DFT results

DFT (PBE) gives Lu2NiGa8 (P4/mmm) an energy of formation of -0.46 eV/atom.
AM05 gives InGaPSb (#25) (remark: doubtful: it includes the strain energy of another functional's geometry) an energy of formation of -0.13 eV/atom.
DFT (PBE) predicts that cobalt monoboride (#62) (+1.6% isotropic strain within the (001) plane) (remark: doubtful) has a density of states within about 0.2 eV of the Fermi level of 0.200 states/eV per atom.
PBEsol+SOC predicts that LiCdPtSn (#216) has a density of states within about 0.2 eV of the Fermi level of 0.257 states/eV per atom and a mean Fermi velocity of 9.589 10⁵ m/s.
DFT (r2SCAN) predicts that a sheet of Hf2S3Se has a lattice constant a of 3.679 Å, a lattice constant b of 6.370 Å, a mean distance to the nearest neighbour of 2.565 Å and a height between the outermost atoms of 3.026 Å.
AM05 gives a sheet of PtPdSe2S2 (+0.8% biaxial strain in its plane) a computed band gap of 0.75 eV.
PBE+D3(BJ) gives Ru2Br3I3 (#38) (+0.8% isotropic strain within the (100) plane) a longest distance from Br to its first shell of neighbours of 2.548 Å and a strain normal to the (100) plane of -0.206 %.
WC gives GaAlN2 (#166) a volume of 9.0 Å³/atom.
DFT (r2SCAN) predicts that HfTaTi2O8 (Pmmm) (+0.5% biaxial strain in the (001) plane) has a density of states within about 0.4 eV of the Fermi level of 0.359 states/eV per atom, a spin polarisation near the Fermi level of 55.76 %, a largest spin moment on one atom of 0.489 μB, an energy relative to the unstrained cell of 0.862 meV/atom and a mean in-plane stress, positive in tension of 2.842 GPa.
HSEsol predicts that Li2VNbO6 (R3) (on the lattice of Li2TaNbO6) has a computed band gap of 3.89 eV.
DFT (PBEsol) gives Fe9CoPd2 (#123) (biaxially strained by +1.5% in the (001) plane, cell otherwise fixed) a net moment of 2.23 μB/atom.
r²SCAN+D3(BJ) predicts that HfPtSe4 (#10) (at a pressure of 8 GPa) has a volume of 20.2 Å³/atom.
DFT (PBEsol) predicts that aluminum diboride (#191) has a volume of 8.5 Å³/atom.
DFT (PBEsol) predicts that AlHf2VO8 (I-4) (+3.6% biaxial strain in the (001) plane, other dimensions held) has a computed smallest direct gap of 1.615 eV.
DFT (PBE) predicts that Fe4GeSi3 (#146) (+1% isotropic strain within the (0001) plane) has a density of states at the Fermi level of 0.874 states/eV per atom, a spin polarisation near the Fermi level of -58.68 %, a largest spin moment on one atom of 1.066 μB, an energy relative to the unstrained cell of 2.439 meV/atom and a mean in-plane stress, positive in tension of 3.612 GPa.
PBE+rVV10L predicts that Ge2SbGaTe5 (#156) (biaxially strained by +2% in the (0001) plane, cell otherwise fixed) has an energy relative to the unstrained cell of 6.466 meV/atom and a mean in-plane stress, positive in tension of 1.789 GPa.